| Formula | Space group | Theory | Result |
|---|---|---|---|
| NbHfGe | I4/mmm, tetragonal | r²SCAN | interband ε2 (0.5 eV) 37; interband ε2 (0.75 eV) 36; interband ε2 (1 eV) 34; interband ε2 (1.25 eV) 28; interband ε2 (1.5 eV) 25; interband ε2 (2 eV) 23 |
| ZnPd₆Co | P4/mmm, tetragonal | r²SCAN | interband ε2 (0.5 eV) 59; interband ε2 (0.75 eV) 47; interband ε2 (1 eV) 43; interband ε2 (1.25 eV) 37; interband ε2 (1.5 eV) 34; interband ε2 (2 eV) 20 |
| Ba2Pt4AuGe3 | P-4m2 | r²SCAN | interband ε2 (3 eV) 9.9; interband ε2 (5 eV) 6.3 |
| Al₄AgCa₂Si₃ | P-4m2, tetragonal | r²SCAN | interband ε2 (3 eV) 19; interband ε2 (5 eV) 6.6 |
| GaTiHf₂ | P4/mmm, tetragonal | r²SCAN | interband ε2 (0.5 eV) 76; interband ε2 (0.75 eV) 60; interband ε2 (1 eV) 54; interband ε2 (1.25 eV) 41; interband ε2 (1.5 eV) 30; interband ε2 (2 eV) 24 |
| Ir₄CaGe₂ | P4₂/mnm, tetragonal | r²SCAN | interband ε2 (0.5 eV) 27; interband ε2 (0.75 eV) 24; interband ε2 (1 eV) 22; interband ε2 (1.25 eV) 25; interband ε2 (1.5 eV) 24; interband ε2 (2 eV) 24 |
| PtRbP | P-6m2, hexagonal | r²SCAN+rVV10 | interband ε2 (0.5 eV) 3.2; interband ε2 (0.75 eV) 1.4; interband ε2 (1 eV) 0.64; interband ε2 (1.25 eV) 0.42; interband ε2 (1.5 eV) 8.2; interband ε2 (2 eV) 5.7 |
| Ca2Pd6P | C2/m | r²SCAN | interband ε2 (3 eV) 11; interband ε2 (5 eV) 5.2 |
| YMnCuGe2 | I-4m2 | r²SCAN | interband ε2 (3 eV) 13; interband ε2 (5 eV) 9.6 |
| Sc2RhCuGa4 | Amm2 | r²SCAN | interband ε2 (0.5 eV) 45; interband ε2 (0.75 eV) 30; interband ε2 (1 eV) 27; interband ε2 (1.25 eV) 30; interband ε2 (1.5 eV) 25; interband ε2 (2 eV) 21 |
| Sc₄AsP₂S | P2/m, monoclinic | r²SCAN | interband ε2 (3 eV) 11; interband ε2 (5 eV) 9.3 |
| GaZn₃Au₄ | I4/mmm, tetragonal | r²SCAN | interband ε2 (3 eV) 9.2; interband ε2 (5 eV) 3.1 |
| Y₃C₂Sb | P6₃/mmc, hexagonal | r²SCAN | interband ε2 (0.5 eV) 21; interband ε2 (0.75 eV) 15; interband ε2 (1 eV) 9.7; interband ε2 (1.25 eV) 8.3; interband ε2 (1.5 eV) 8.2; interband ε2 (2 eV) 13 |
| Pd₂Ni₂Zr₂HfP₄ | Pm, monoclinic | r²SCAN | interband ε2 (0.5 eV) 19; interband ε2 (0.75 eV) 22; interband ε2 (1 eV) 30; interband ε2 (1.25 eV) 26; interband ε2 (1.5 eV) 22; interband ε2 (2 eV) 22 |
| Pd8AuBi2 | Imm2 | r²SCAN | interband ε2 (0.5 eV) 113; interband ε2 (0.75 eV) 64; interband ε2 (1 eV) 42; interband ε2 (1.25 eV) 32; interband ε2 (1.5 eV) 26; interband ε2 (2 eV) 20 |
| SrPtCu2 | R3m | r²SCAN | interband ε2 (0.5 eV) 41; interband ε2 (0.75 eV) 22; interband ε2 (1 eV) 12; interband ε2 (1.25 eV) 11; interband ε2 (1.5 eV) 10; interband ε2 (2 eV) 9.2 |